monoclinic tungstia in P2₁/c, lutetium incorporated on the tungsten sublattice (site 2 of 2), site fraction 1/8 / PBEsol / substitution energy: 3.69 eV
V6RhCu in Pm-3, Pt substituting for Rh, 1 in 4 / HSE06 / substitution energy: -0.39 eV
orthorhombic SrLaAuSTe₂ in Cmcm, sodium incorporated on the strontium sublattice, site fraction 1/6 / r2SCAN+D3(BJ)-ATM (remark: doubtful: the cells may differ in a second way, such as a distortion that only some of them made, so their differences needn't come from the stated change) / substitution energy: 2.85 eV
orthorhombic BaAu₂GeTe₄ in I222, aluminum incorporated on the germanium sublattice, site fraction 1/4 / PET-OMAD-S (machine-learned potential) / substitution energy: -0.87 eV
triclinic Al₇P₃As₄ in P1, germanium incorporated on the arsenic sublattice (site 4 of 4), site fraction 1/8 / r²SCAN (remark: doubtful) / substitution energy: 2.18 eV
hexagonal ordered Sc₁.₅In₀.₅N in P6₃/mmc, arsenic incorporated on the nitrogen sublattice, site fraction 1/12 / MACE-MPA-0 (machine-learned potential) / substitution energy: 2.87 eV
SrAgVO4 in P21/m, Ti substituting for V, 1 in 4 / PBEsol / substitution energy: 0.44 eV
triclinic Hf₃Ni₄As₄ in P1, tin incorporated on the arsenic sublattice (site 1 of 4), site fraction 1/12 / HSE06 / substitution energy: 1.42 eV
orthorhombic MgCdZn₂O₄ in Cmmm, chlorine incorporated on the oxygen sublattice (next to 2 Cd, 2 Mg and 2 Zn), site fraction 1/16 / r2SCAN+D4 / substitution energy: 3.88 eV
monoclinic In₄Ga₂P₃As₃ in Pm, zinc incorporated on the gallium sublattice (next to 1 As and 3 P), site fraction 1/4 / r²SCAN / substitution energy: 0.67 eV
hexagonal YbCuSb in P6₃/mmc, silver incorporated on the copper sublattice, site fraction 1/8 / PBEsol / substitution energy: 0.14 eV
hexagonal CaMgAl in P6̄2m, cadmium incorporated on the aluminum sublattice (next to 6 Ca and 3 Mg), site fraction 1/9 / LDA (remark: doubtful: it includes the strain energy of another functional's geometry) / substitution energy: -0.15 eV
monoclinic Cs₂PdSb₂ in C2/c, gold incorporated on the palladium sublattice, site fraction 1/6 / HSE06 (remark: doubtful: it includes the strain energy of another functional's geometry) / substitution energy: 1.12 eV
trigonal ZrNbCN in P3m1, hafnium incorporated on the zirconium sublattice (site 3 of 3), site fraction 1/12 / PBEsol / substitution energy: -0.02 eV
magnesium metasilicate ilmenite, tantalum incorporated on the magnesium sublattice, site fraction 1/8 / HSE06 (remark: doubtful: it includes the strain energy of another functional's geometry) / substitution energy: 6.11 eV
orthorhombic FeAl₆ in Cmcm, sodium incorporated on the aluminum sublattice (site 2 of 3), site fraction 1/24 / PET-MAD-S 1.6 (machine-learned potential) / substitution energy: 1.50 eV